DFT results

B1 RbCl by LDA => unit cell dimension a 6.377 Å; vs lab value: a = 6.548 Å (rock salt, 293 K)